{"compound": "WMo10", "space_group": "C2/m", "method": "EAM (force field)", "cell volume per atom [Å³ per atom]": 16}
{"compound": "Cd6HgS3Te4", "space_group": "R3m", "system": "neutral Cd vacancy (site 1 of 6), 42-atom cell", "method": "PBEsol", "remark": "doubtful", "total spin moment per cell [Bohr magnetons]": 0.386, "maximum site-projected spin moment [Bohr magnetons]": 0.057}
{"compound": "Fe4Pt3Ni(110)", "space_group": "P4/mmm, no. 123", "system": "t_film = 3.8 Å", "method": "r2SCAN", "work function [eV]": 4.9}
{"compound": "tetragonal Pt3Al", "space_group": "P4/mbm, no. 127", "system": "Au-on-Al substitution (AuAl), 1 of 8 replaced", "method": "SG4", "electronic density of states near the Fermi level (within about 0.4 eV) [states/eV per atom]": 0.670}